{"formula": "pyrochlore Mn₂Y₂O₇", "xc": "GGA-PBEsol", "mean electron mass [electron masses]": 0.86}
{"formula": "TaSbO₅", "sg": "Amm2, no. 38", "xc": "GGA-PBE", "mean electron mass [electron masses]": 0.47}
{"formula": "SnSi₂O₆", "sg": "C2, no. 5", "xc": "GGA-PBE", "mean electron mass [electron masses]": 0.60}
{"formula": "AlGaS₃", "sg": "Cm, no. 8", "xc": "GGA-PBEsol", "mean electron mass [electron masses]": 0.59}
{"formula": "GaInO₃", "sg": "Cm, no. 8", "case": "-0.75% uniaxial strain along [010]", "xc": "GGA-PBEsol", "mean electron mass [electron masses]": 0.19}
{"formula": "SiC", "sg": "P3m1", "case": "-1.5% biaxial strain in the (10-10) plane", "xc": "r²SCAN", "mean electron mass [electron masses]": 0.35, "expt.": "unstrained SiC (phase not stated): electron mass 0.6 m_e (mean value)"}
{"formula": "LaTeCl", "sg": "P4/nmm, no. 129", "case": "-3.6% uniaxial strain along [110]", "xc": "AM05", "mean electron mass [electron masses]": 0.39}
{"formula": "Sn₂LaNaO₆", "sg": "I4̄2m, no. 121", "xc": "GGA-PBE", "mean electron mass [electron masses]": 0.30}
{"formula": "Al₃Y₂N₅", "sg": "R3̄m, no. 166", "xc": "GGA-PBE", "mean electron mass [electron masses]": 0.35}
{"formula": "GeSi2O6", "sg": "C222", "case": "at 9 GPa", "xc": "GGA-PBEsol", "mean electron mass [electron masses]": 0.55}
{"formula": "Si5GeN8", "sg": "Cc", "case": "+1% biaxial strain in the (001) plane", "xc": "GFN1-xTB (tight binding)", "mean electron mass [electron masses]": 1.10}
{"formula": "NaCl-type AgCl", "case": "-0.75% uniaxial strain along [110]", "xc": "DFT-LDA", "mean electron mass [electron masses]": 0.25, "expt.": "unstrained AgCl (Fm-3m): electron mass 0.43 m_e (polaron)"}
{"formula": "gamma-Ge₃N₄", "case": "+1% uniaxial strain along [110]", "xc": "GGA-PBE", "mean electron mass [electron masses]": 0.18}
{"formula": "Li₃PS₄", "sg": "I4̄2m, no. 121", "case": "+1.5% biaxial strain in the (110) plane", "xc": "GLLB-SC", "remark": "doubtful", "mean electron mass [electron masses]": 1.24}
{"formula": "GaB₇N₈", "sg": "Imm2, no. 44", "case": "at 0.5 GPa", "xc": "GFN1-xTB (tight binding)", "mean electron mass [electron masses]": 0.88}
{"formula": "TaHf₂ScO₈", "sg": "I4̄, no. 82", "xc": "GGA-PBEsol", "mean electron mass [electron masses]": 1.70}
{"formula": "Mo₂SSe₂Te", "sg": "Cm, no. 8", "case": "+2.4% uniaxial strain along [001], other dimensions held", "xc": "PBE+D3(BJ)", "mean electron mass [electron masses]": 0.64}
{"formula": "Mo2SeS3", "case": "sheet", "xc": "GGA-PBE", "mean electron mass [electron masses]": 0.48}
{"formula": "AlInP₂", "sg": "P4̄m2, no. 115", "case": "-2% uniaxial strain along [001]", "xc": "GLLB-SC", "remark": "doubtful", "mean electron mass [electron masses]": 0.31}
{"formula": "La2O2Se", "sg": "P-3m1", "case": "+2% uniaxial strain along [0001], other dimensions held", "xc": "DFT-LDA", "mean electron mass [electron masses]": 0.80}
{"formula": "In₄P₃As", "sg": "Amm2, no. 38", "xc": "r²SCAN", "mean electron mass [electron masses]": 0.06}
{"formula": "GaAl2Sb3", "sg": "I-4m2", "xc": "r²SCAN", "mean electron mass [electron masses]": 0.11}
{"formula": "LiKO₈I₂", "sg": "R3̄m, no. 166", "case": "at 7.5 GPa", "xc": "GGA-PBE", "mean electron mass [electron masses]": 0.36}
{"formula": "BiOI", "sg": "Pnma", "xc": "PBEsol+D3", "mean electron mass [electron masses]": 0.44}